Calculated properties

TASK run on near-interfacial O_i defect in an a-SiO2/a-InGaZnO4 stack, amorphous SiO2 layer, 1.8 Å away from interface 1, bonded to 2 silicon atom(s) when the charge is +2 and 2 when it is -2 (remark: one site in one model; a metastable level in HSE06; includes a wider rearrangement of the stack; the defect moves or rebonds away from this site; not converged with the cell's size; the same calculation in HSE06 missed its lab check) finished: transition level above valence band of amorphous InGaZnO4 (+1/0) = 0.02 eV
ωB97X-D3(BJ) run on gaseous NiF(iPr-amd)⁻, doublet, anion of: (N,N'-diisopropylacetamidinato)fluoronickel finished: zero-point energy = 6.658 eV
LAK with a full core hole on r2SCAN geometries run on amorphous In-Ga-Zn oxide (In:Ga:Zn = 4:2:3), O atom (neighbours Ga at 1.90 Å (which has 4 O), Zn at 1.96 Å (4 O), In at 2.13 Å (5 O), Zn at 2.14 Å (4 O); 2.1 Å from the defect) at an O vacancy (charge +2; the missing O was bonded to 1 Ga and 2 Zn; nearest metals Zn at 2.0 Å, Ga at 2.1 Å, Zn at 2.3 Å, In at 3.5 Å and Ga at 3.6 Å), 1 eV broadening, energy scale calibrated to ZnO's measured peak (remark: such values missed their lab check; a learned potential made the glass) finished: onset of the O K-edge absorption (where the cross-section reaches 0.25 Mb) = 532.17 eV, centroid of the O K-edge absorption (over 528 to 548 eV) = 538.56 eV, peak energy of the O K-edge absorption (1st of 3 peaks) = 534.4 eV, peak energy of the O K-edge absorption (2nd of 3 peaks) = 538.7 eV, peak energy of the O K-edge absorption (3rd of 3 peaks) = 541.0 eV
RPBE//r2SCAN+rVV10 run on NiCl2(10-14) surface, ligand transfer Cl* + Ga(CH3)3 → CH3* + GaCl(CH3)2, which hands CH3 to a top Ni atom (originally bonded to 5 Cl), 1.44 nm² surface cell (remark: not checked against measurements; its electronic state is in doubt) finished: reaction energy (from the separated reactants to the adsorbed products, before desorption) = 0.84 eV
LAK on r2SCAN geometries run on amorphous ternary oxide containing gallium and zinc in a mole ratio of 2 to 1, Zn atom (bonded to 5 O; to 6 O without the defect; 3.83 Å from the defect) at an O vacancy (charge 0; the missing O was bonded to 2 Ga and 2 Zn; nearest metals Zn at 2.1 Å, Ga at 2.2 Å, Ga at 2.2 Å, Zn at 2.3 Å and Ga at 3.5 Å) (remark: such values missed their lab check; a learned potential made the glass) finished: quadrupole coupling C_Q of ⁶⁷Zn = 19.9 MHz
rev-vdW-DF2 run on isolated Ta atom on pristine Pnma-NiSi(010) (b < a, c) (remark: the same calculation in r2SCAN+rVV10 missed its lab check on barriers; the adatom is only metastable, as it can enter the surface; the adatom is metastable, as it's lower once it enters or rearranges the surface; it may sink or react before it hops; probably depends on the cell's size; the thin slab distorts; the surface is metastable, as it has a lower form) finished: hopping diffusion barrier in the easiest direction = 0.626 eV, hopping diffusion barrier in the second easiest direction = 2.200 eV
HSE06 on r2SCAN geometries run on amorphous ternary oxide containing indium and zinc in a mole ratio of 1 to 5, O atom (bonded to 4 Zn; 3.65 Å from the defect) at interstitial H (charge +1; as a hydroxyl; nearest metals Zn at 2.3 Å, Zn at 2.4 Å, Zn at 2.6 Å, Zn at 2.7 Å and Zn at 2.8 Å) (remark: such values missed their lab check; a learned potential made the glass; includes a lasting rearrangement of the glass; the sign means little, as η is near 1) finished: quadrupole coupling C_Q of ¹⁷O = -0.87 MHz
r2SCAN-D4//ωB97X-D3(BJ) run on gaseous MnCp(C2Me2)(CO), name: (2-butyne)(carbonyl)(cyclopentadienyl)manganese (remark: not checked against measurements; a ground state's spin is unsure) finished: vertical ionization energy = 6.24 eV, adiabatic ionization energy = 6.10 eV, adiabatic electron affinity = 0.67 eV, anion vertical detachment energy = 1.65 eV
HISS + one-dimensional multiphonon theory with HSE06 coupling run on anatase TiO2 (space group I41/amd), Fe on Ti's site, net spin 4 μB at charge 0 and 5 μB at charge -1 (remark: the host also self-traps holes; from an extrapolated curve; other routes probably dominate; such values missed their lab check badly, and real capture can be far faster) finished: direct multiphonon capture cross-section at 300 K (hole capture at charge -1) = 5.7e-17 cm²
DFT-HSE06 run on cassiterite (stannic oxide), pair made of a substitutional Nb impurity at the Sn site and a substitutional In impurity at the Sn site, charge +1, spin 1/2, about Cs symmetry, nucleus: Nb with 6 O at 1.90 to 2.05 Å, part of the defect, 5.02 Å from the atom with the most spin finished: net spin on the atom (in its Voronoi cell) = 0.000 electrons
harmonic transition-state theory on r2SCAN+rVV10//rev-vdW-DF2 run on transfer of one hydrogen atom from adsorbed Mo(NH)(PF3) to the Mo/N-terminated β-Mo2N(001) surface to leave adsorbed MoN(PF3) (remark: the same calculation in rev-vdW-DF2 missed its lab check on barriers; a ligand is bound by another atom than usual) finished: log10 of the backward rate constant in s⁻¹ (300 °C, per site at unit coverages) = 3.3
r2SCAN on HSE06 geometries run on zinc(II) oxide (ZnO), pair made of a substitutional Na impurity at the Zn site and a substitutional Cu impurity at the Zn site, -1 charge state, S = 1/2, symmetry close to Cs finished: net spin on all the Cu atoms = 0.68 electrons, net spin on all the Na atoms = 0.00 electrons, net spin on all the O atoms = 0.30 electrons, net spin on all the Zn atoms = 0.02 electrons
PBE0-D3(BJ)/SMD//B3LYP-D4 run on NH3-assisted Al-N hydrolysis step in aqueous etching of AlN (modeled by the Al(OH)2(H2O)-NHAl(OH)2(H2O) cluster), 3 additional explicit water molecules, 1 M etchant, hydrolysis (remark: this method missed its lab check; the metal has fewer neighbors than in many solids, so may react far more easily than its film; the metal may hold too few waters; ωB97M-V's barriers on metals are below measured ones; forms with a further bridge, which can be much lower, were left out) finished: Gibbs energy barrier at 25 °C (largest rise from the reactants or any minimum reached first) = 50.1 kJ/mol, log10 of the Eyring rate per bond in s⁻¹ (25 °C, 1 mol/L of etchant) = 4.0
ωB97M-V/SMD//B3LYP-D4 run on F⁻-mediated splitting of YCl2(H2O)-OY(OH)2(H2O) (Y2O3 model cluster) at its Y–O bond under aqueous conditions, microsolvated by 3 extra waters, 1 mol/L etchant, metal binds the entering ligand first (remark: this method missed its lab check; includes the metal's uptake of water; the metal may hold too few waters; forms with a further bridge, which can be much lower, were left out) finished: Gibbs energy of the intermediate relative to the separated reactants (with the bond whole and a new group other than water on the metal, 25 °C) = -119.8 kJ/mol, Gibbs energy of the second transition state relative to the separated reactants (Y-O breaks and H transfer, 25 °C) = -65.8 kJ/mol, Gibbs energy of the product complex relative to the separated reactants (25 °C) = -77.3 kJ/mol
HISS run on a Si dangling bond (backed by two N and one O) with added CH3 near the interface of Si4O5N2 on Si(001), 1.9 Å into the amorphous Si4O5N2 from interface 1 (remark: one site in one model; the site was built around H, so may be tight; a lower structure may be missing; not checked against measurements) finished: binding energy (positive if bound) relative to a free CH3 radical (charge 0 before and after) = 3.67 eV, binding energy (positive if bound) relative to a free CH3 radical (Fermi level at the VBM of Si) = 2.38 eV, binding energy (positive if bound) relative to a free CH3 radical (Fermi level at mid-gap of Si) = 3.09 eV, binding energy (positive if bound) relative to a free CH3 radical (Fermi level at the CBM of Si) = 3.67 eV
rev-vdW-DF2 run on solid Au(C12H27P)(C6H9) (C12H27P has SMILES CC(C)(C)P(C(C)(C)C)C(C)(C)C, C6H9 has SMILES [C-]#CC(C)(C)C), molecular crystal, Pna2₁ symmetry, Z = 4 per primitive cell (remark: this method missed its lab check on differences between like compounds) finished: change in zero-point energy on sublimation = -1.7 kJ/mol
binary-encounter-Bethe (BEB) theory on G0W0 levels//ωB97X-D3(BJ) run on gaseous SiCl(OMe)2, name: chlorodimethoxosilicon (remark: this method missed its lab check) finished: peak total electron-impact ionization cross section = 15.6 Å²
LAK on r2SCAN geometries run on amorphous In-Ga-Zn-O (In:Ga:Zn = 1:1:4), O atom (bonded to 1 In, 1 Ga and 1 Zn; to 1 In, 1 Ga and 2 Zn without the defect; 3.95 Å from the defect) at an O vacancy holding one H (charge -1; as H on metal; the missing O was bonded to 2 Ga and 2 Zn; nearest metals Zn at 1.3 Å, Ga at 1.9 Å, Ga at 2.4 Å, Zn at 2.5 Å and Zn at 2.9 Å) (remark: such values missed their lab check; a learned potential made the glass; metals trap two of the electrons, and in HSE06 such forms are almost never as stable as charge +1) finished: quadrupole coupling C_Q of ¹⁷O = 5.37 MHz
LAK ΔSCF on r2SCAN geometries run on amorphous In-Ga-Zn-O (In:Ga:Zn = 4:1:1), O atom (of a hydroxyl; neighbours In at 2.15 Å (which has 6 O), In at 2.16 Å (5 O); H at 0.978 Å; 0.98 Å from the defect) at interstitial H (charge -1; as a hydroxyl; nearest metals In at 2.6 Å, In at 2.7 Å, In at 2.8 Å, Zn at 3.2 Å and In at 3.2 Å) (remark: a learned potential made the glass; it may ionize in a larger cell; metals trap two of the electrons, and in HSE06 such forms are almost never as stable as charge +1; without the cell's charged background, about 0.2 eV higher per unit of positive charge) finished: core-level O 1s binding-energy shift (relative to its element's mean in the defect-free film) = 1.44 eV
DFT-r2SCAN run on amorphous ternary oxide containing indium and gallium in a mole ratio of 1 to 5, Ga atom (bonded to 4 O; 2.05 Å from the defect) at an O vacancy (charge 0; the missing O was bonded to 1 In and 2 Ga; nearest metals Ga at 1.6 Å, Ga at 2.1 Å, In at 2.2 Å, Ga at 3.0 Å and Ga at 3.3 Å) (remark: such values missed their lab check; a learned potential made the glass) finished: quadrupole coupling C_Q of ⁷¹Ga = 16.6 MHz, field-gradient asymmetry η = 0.73
r2SCAN+rVV10 run on Pca2₁ HfO2 with Mg on 3.12% and Nb on 6.25% of the cation sites, zero stress, one Hf29Nb2MgO64 special quasirandom structure (SQS) finished: effective coordination number of O = 3.4, mean bond length of O = 2.122 Å
r2SCAN+rVV10 on r2SCAN geometries run on Ir atom inserted into amorphous HfAl2O5, charge q = 0, average of all cells (remark: not checked against measurements; a learned potential made the glass; a lower path may be missing; the glass settles at the lowest site, which raises the barrier) finished: barrier to migrate 10 Å from its lowest site = 2.64 eV
PBEsol ΔSCF on r2SCAN+rVV10 geometries run on Si(100)-(2×1), with one OH and one H on each dimer, and every OH on the same side of the row, surface Si atom (bonded to H and 2 Si, and to C of the adsorbate; 1.4 Å below the adsorbate-free surface's top heavy atom) beside reacted CH2 (inserted into a surface Si-Si bond), coverage 0.85 per nm² (remark: the surface is metastable, as it has a lower form; other products may be lower) finished: core-level Si 2p3/2 binding energy (from the vacuum level of the adsorbate-free surface, calibrated to one measured line) = 104.15 eV, core-level Si 2p3/2 binding-energy shift (relative to the substrate's own line) = 0.44 eV
r2SCAN-D4/SMD//B3LYP-D4 run on the aqueous cleavage of the Sc-O bond of ScCl2(H2O)-OSc(OH)2(H2O) (a cluster model of Sc2O3) by acid hydrolysis with H3O⁺, 3 further explicit waters, etchant at 1 mol/L, hydrolysis (remark: this method missed its lab check; includes the metal's uptake of water; the metal may hold too few waters; forms with a further bridge, which can be much lower, were left out) finished: Gibbs energy of the reactant complex relative to the separated reactants (25 °C) = -129.5 kJ/mol, Gibbs energy of the transition state relative to the separated reactants (Sc-O breaks, 25 °C) = -79.9 kJ/mol, Gibbs energy of the product complex relative to the separated reactants (25 °C) = -95.4 kJ/mol